First-principles data

crystal, space group, case, lab value, theory, remark, result
Ir3 O8 Si1, Immm, -, -, r2SCAN+rVV10, -, ΔEf -1.4 eV per atom
hafnium tungstate, P3̄m1, -, -, rev-vdW-DF2, -, mean atomic volume 16 Å^3/atom
Ag1 As1 Ca1, P6₃mc, -, -, DFT (LDA), -, calculated Eg (direct) 0.213 eV
L21 VCo₂Sn, -, -, saturation moment per atom = 0.3 μB (L2_1), DFT-r2SCAN, -, magnetization M 0.8 μ_B/atom
Hf3 S5 Te3 Zr1, P3m1, ε_biax = +1.6% in the (0001) plane, -, rev-vdW-DF2, -, calculated bandgap 0.0 eV
C₆H₃Cl₃, C2/c, "(001) biaxial strain, ε∥ = -2.4%, ε⊥ = 0", -, PET-OMat-S+D3(BJ) (machine-learned potential), -, "strain-induced change in total energy 1.853 meV atom⁻¹; average in-plane normal stress (+ tensile, − compressive) -0.930 GPa"
PdAu8, I4/mmm, -, -, MACE-MPA-0 (machine-learned potential), without LO-TO splitting, highest Γ-point phonon frequency 133 1/cm
Cs2 Mg1 Sn1 Te4, I4̄2m, -, -, DFT-PBEsol, -, ΔEf -0.8 eV per atom
O6 Pd3 Zn1, Cmmm, uniaxial [010] strain of -1%, -, DFT-HSE06, -, energy at which optical absorption first reaches 10 per micrometre 2.691 eV; optical reflectance for 589 nm light 28.84 %; 589 nm refractive index 3.292; k at 589 nm 0.288; 193 nm refractive index 1.824; k at 193 nm 1.320
ordered InSe₀.₅S₀.₅, P6̄m2, ε_biax = -1% in the (0001) plane, -, SevenNet-l3i5+D3(BJ) (machine-learned potential), -, "strain-induced change in total energy 1.642 meV atom⁻¹; average in-plane normal stress (+ tensile, − compressive) -0.951 GPa"
S1 Te2 Zn3, P3m1, "[11̄00] axis strained by +1%, remaining dimensions unchanged", -, AK13, -, conduction-band effective mass 0.28 m₀
Ruddlesden-Popper strontium orthotitanate, I4/mmm, ε_biax = +1.5% in the (001) plane, -, DFT (LDA), -, calculated Eg (direct) 2.054 eV
Al2 Ge1 Mn1, Cmcm, "AFM, alternating (100) planes", -, DFT-PBEsol, "doubtful: the average over energy may be far from the value at the Fermi level itself, and can even change the other way", density of states N(E) averaged over approximately EF ± 0.4 eV 0.402 states/eV per atom
Mg1 Ru1 Sc2, P4/mmm, -, -, MACE-MPA-0 (machine-learned potential), -, B0 67 GPa
Ga1 Pd1 Zr6, Pm3̄, -, -, DFT-r2SCAN, -, density 7.310 g/cc; average nearest-neighbor distance 2.802 Å; unit-cell edge length a 5.478 Å; avg. NN distance at the Zr site (14 neighbors) 3.183 Å
ZnAl2GeO6, P-3m1, -, -, rev-vdW-DF2, -, optical reflectance for 589 nm light 9.573 %; 589 nm refractive index 1.895; k at 589 nm 0.036; 193 nm refractive index 2.149; k at 193 nm 0.429